Computed values

Crystal & Space group & Case & Theory & Remark & Result \\
\hline
GaAl2P3 & P3m1 & +1% uniaxial strain along [0001] & DFT (PBEsol) & - & mean lateral strain ε_lat -0.204 % \\
ordered Na2Se0.25S0.75 & Pm-3m & - & DFT (PBEsol) & - & static ε_r 6.9 \\
NiV4 & C2/m & -3% equibiaxial strain in (001) & HSE06 hybrid DFT & - & volume per atom 12.2 Å³ per atom \\
MoO2Sn & C2/m & - & DFT-LDA & - & theoretical E_g 0.00 eV \\
Bi2GdLaY2 & C2/m & - & HSE06 hybrid DFT & - & volume per atom 30.5 Å³ per atom \\
Ag2Ti & Cmcm & same cell size and shape as TiCu2 & DFT (PBEsol) & doubtful & λ_ep 0.056; 300 K electron mean free path 30.86 nm \\
CuRhScZr & F-43m & +0.75% equibiaxial strain in (001) & HSE06 hybrid DFT & - & volume per atom 17.4 Å³ per atom \\
CoMo3Rh2 & P-6m2 & P = 8 GPa & PBEsol+SOC & - & total magnetic moment per atom 0.07 μ_B/atom \\
ordered Mo1.5W0.5N & Pmm2 & under uniaxial strain of +2% in the [001] direction, other dimensions fixed & PET-OMat-S (machine-learned potential) & - & strain energy per atom 7.016 meV/atom; applied uniaxial stress (σ > 0 for tension) 8.913 GPa \\
Co4AlIn2Ge & Pmmm & +3% biaxial strain in the (001) plane & optB88-vdW & - & density of electronic states g(E) within roughly 0.2 eV on either side of the Fermi level 0.547 states/eV per atom; spin polarisation near the Fermi level 27.43 %; maximum local spin moment 0.616 μB \\
Al3VO4Cl4 & Fmm2 & - & rVV10 & doubtful & conduction-band effective mass 6.65 m_e \\
CsF6GeLi & P312 & -1.5% equibiaxial strain in (0001) & BEEF-vdW & - & volume per atom 17.5 Å³ per atom \\
S3Zr & P21/m & -2% axial strain in the [100] direction & rVV10 & - & strain energy per atom 2.968 meV/atom; applied uniaxial stress (σ > 0 for tension) -2.207 GPa \\
BiInS2 & C2/m & - & TM & - & theoretical E_g 0.00 eV \\
GeNbRh & F-43m & - & PET-OMAD-S (machine-learned potential) & without LO-TO splitting & highest Γ-point phonon frequency 247 cm^-1 \\
In5ScN6 & P31m & - & optB86b-vdW & doubtful: it includes the strain energy of another functional's geometry & formation energy -0.33 eV per atom \\
O6Pb2Ti & P-31m & - & DFT-LDA & doubtful & static ε_r 42.4 \\
ClNaO2 & C2/c & +0.5% axial strain in the [001] direction & DD-RSH-CAM & - & theoretical minimum direct band gap 7.276 eV \\
CdCl6Cs2Sn & Fm-3m & - & HSE06 hybrid DFT & - & a-axis lattice constant 10.89 Å; density 3.654 g/cm3; avg. NN distance r_NN 2.900 Å \\
AgBaLiY & I4/mmm & - & HSE06 hybrid DFT & - & volume per atom 30.4 Å³ per atom \\
S6Sn3Te2Zr & P3m1 & - & r²SCAN+D3(BJ)+SOC & - & formation energy -0.72 eV per atom \\
ordered Mg0.25Zn0.75Te & P-43m & - & r²SCAN+D4 & - & volume per atom 29.5 Å³ per atom \\
ordered Ga0.5In0.5As0.5Sb0.5 & P3m1 & -0.75% equibiaxial strain in (11-20) & DFT-LDA & - & strain energy per atom 1.139 meV/atom; mean in-plane stress (negative in compression) -0.861 GPa \\
Co4Ir & I4/m & - & PET-OMat-S (machine-learned potential) & - & lowest ω_opt(Γ) (< 0 if imaginary) 148.8 cm^-1 \\
PtN2 & Pa-3 & +1.6% biaxial strain in the (001) plane & r2SCAN meta-GGA & - & volume per atom 9.6 Å³ per atom \\
Al5C3N & P63mc & +1.5% biaxial strain in the (10-10) plane & DFT (PBEsol) & - & static ε_r 15.8 \\
Se6Sn2Zr & R-3 & -3.6% equibiaxial strain in (0001) & r²SCAN+D3(BJ) & - & volume per atom 25.2 Å³ per atom \\
CdS2SeZn2 & C222 & +0.5% equibiaxial strain in (001) & HSE06 hybrid DFT & - & volume per atom 20.5 Å³ per atom \\
NbIrCo & P63/mmc & +2.4% uniaxial strain along [11-20] & HSE06 hybrid DFT & - & volume per atom 13.7 Å³ per atom \\
Cu2LiSi & Fm-3m & P = 10 GPa & DFT-LDA & - & density of electronic states g(E) within roughly 0.2 eV on either side of the Fermi level 0.202 states/eV per atom; average electron speed at the Fermi level 11.24 10⁵ m/s \\
Al3As2N & I-4m2 & P = 12 GPa & LAK & - & theoretical minimum direct band gap 1.022 eV \\
Hf3O8Sn & P-43m & - & DFT-LDA & - & lowest ω_opt(Γ) (< 0 if imaginary) 119.6 cm^-1 \\